Formula & System & Theory & Remark & Result \\
\hline
amorphous HfO$_{2}$ (6.7 OH/nm²) & etch step *Hf + *OH + HF(g) + NH3(g) → *Hf-F + H2O(g) + NH3(g) (HF turning OH into H2O, with NH3 as the proton's relay), A = 1.19 nm² per surface cell & RPBE//r2SCAN+rVV10 & not checked against measurements; one patch of a glass that a learned potential made & co-adsorption energy of both molecules before reaction (negative if bound) -0.77 eV; overall reaction energy, separated reactants to separated products -0.10 eV; reaction energy ΔE = E(separated products) − E(separated reactants), best site found -0.79 eV \\
amorphous SiO$_{2}$ surface with 1.4 free OH/nm² & etch step (*O)3Si(OH) + HF(g) + H2O(g) → (*O)2SiF(OH) + *OH + H2O(g) (HF breaking the Si-O back bond, with H2O as the proton's relay), surface Si with pre-reaction bonds to O of 1.62, 1.63, 1.65 and 1.66 Å, of which the 1.66 Å one breaks, lateral cell area 1.45 nm² & HSE06-D3(BJ)//r2SCAN+rVV10 & not checked against measurements; one patch of a glass that a learned potential made; one site of one small amorphous model; the surface is metastable, as it has a lower form & co-adsorption energy of the two reactant molecules (negative if bound) -1.23 eV \\
amorphous Si2N2O with 1.7 NH2, 3.4 OH and 3.4 NH per nm² & etch step (*NH)2(*O)Si(OH) + HF(g) + NH3(g) → (*NH)2SiF(OH) + *OH + NH3(g) (HF breaking the Si-O back bond, with NH3 as the proton's relay), at the Si that starts bonded to O at 1.62, O at 1.66, N at 1.70 and N at 1.73 Å, whose 1.66 Å bond breaks, 1.18 nm² cell & RPBE//r2SCAN+rVV10 & not checked against measurements; a proton is already shared or passed in the adsorbed state; one patch of a glass that a learned potential made; one site of one small amorphous model; the surface is metastable, as it has a lower form & co-adsorption energy of the two reactant molecules (negative if bound) -0.97 eV \\
β-Si$_{3}$N$_{4}$(0001) with 6.0 × 10¹⁴ NH$_{2}$/cm² and 6.0 × 10¹⁴ NH/cm² & etch step (*N)SnF3 + HF(g) + H2O(g) → *NH + H2O(g) + SnF4(g) (HF breaking the last Sn-N back bond, with H2O as the proton's relay; once the site has reacted with 2 HF; Sn in place of the reacting Si atom; the site also has a dative bond to *NH; the site also has a dative bond to *NH2), 1.50 nm² slab model & HSE06-D3(BJ)//r2SCAN+rVV10 with a ωB97M-V cluster correction & not checked against measurements; a proton is already shared or passed in the adsorbed state & co-adsorption energy of the two reactant molecules (negative if bound) -1.27 eV \\
Ge(100)-(2×1) saturated with coadsorbed OH and H (one of each per dimer, OH in a same-side arrangement along the row) & etch step (*Ge)2(*GeH)Ge(OH) + H2O(g) + H2O(g) → (*Ge)2Ge(OH)2 + *GeH2 + H2O(g) (H2O breaking the Ge-Ge dimer bond, with a second H2O as the proton's relay), Ge with initial-state bonds to O at 1.80 Å and to Ge at 2.44, 2.45 and 2.51 Å, 2.51 Å bond cleaving, in a 1.28 nm² cell & rev-vdW-DF2//r2SCAN+rVV10 & not checked against measurements & co-adsorption energy of the two reactant molecules (negative if bound) -1.32 eV; overall reaction energy (isolated reactants to isolated products) -0.08 eV; E(adsorbed products) − E(separated reactants) -0.62 eV; energy required to desorb the volatile reaction product 0.54 eV \\
Si$_{0.5}$Ge$_{0.5}$(100) with Si–Ge dimers carrying OH on Si and H on Ge, on alternate sides of the row & etch step (*Ge)(*GeH)(*Si)Si(OH) + HF(g) + HF(g) → (*Ge)(*GeH)(*Si)SiF + HF(g) + H2O(g) (HF replacing OH, with a second HF as the proton's relay), site with one Si atom initially bonded to one O (1.66 Å), one Si (2.37 Å) and two Ge (2.39, 2.46 Å), 1.22 nm² surface cell & HSE06-D3(BJ)//r2SCAN+rVV10 & not checked against measurements; one random arrangement of the alloy & co-adsorption energy of both molecules before reaction (negative if bound) -1.05 eV; overall reaction energy, separated reactants to separated products -0.36 eV; reaction energy to the adsorbed products, referenced to the separated reactants, excluding desorption -1.13 eV; total desorption energy of both gaseous products 0.77 eV \\
slab of Si(110) whose top-layer atoms are each capped with one H & etch step (*Si)(*SiH)Si(OH)2 + H2O(g) + H2O(g) → (*Si)Si(OH)3 + *SiH2 + H2O(g) (H2O breaking the Si-Si chain bond, with a second H2O as the proton's relay; once the site has reacted with 1 H2O), 1.25 nm² slab model & HSE06-D3(BJ)//r2SCAN+rVV10 & not checked against measurements & co-adsorption energy of the two reactant molecules (negative if bound) -0.96 eV; overall reaction energy (isolated reactants to isolated products) -0.19 eV; E(adsorbed products) − E(separated reactants) -0.34 eV; energy required to desorb the volatile reaction product 0.15 eV \\
GaAs(110):OH,H (one OH per top Ga, one H per top As) & etch step *Ga + *AsH + HF(g) + H2O(g) → *Ga-F + *AsH-H + H2O(g) (HF splitting its H-F bond over Ga and AsH, with H2O as the proton's relay), A = 1.35 nm² per surface cell & RPBE//r2SCAN+rVV10 & not checked against measurements; the surface is metastable, as it has a lower form & co-adsorption energy of both molecules before reaction (negative if bound) -0.67 eV; overall reaction energy, separated reactants to separated products 0.24 eV \\
wurtzite ZnO(0001), fluorinated, bridging F at 5.6 nm⁻² & etch step *ZnF2 + *O + HF(g) + HF(g) → *ZnF2-F + *O-H + HF(g), where F is shared with Zn and Zn (HF splitting its H-F bond over ZnF2 and O, with a second HF as the proton's relay), 1.08 nm² slab model & r2SCAN+rVV10 & not checked against measurements; the polar slab has an unscreened field & co-adsorption energy of the two reactant molecules (negative if bound) -1.98 eV; reaction energy E$_{rxn}$ (separated reactants to separated products, best of the sites sampled) -1.02 eV \\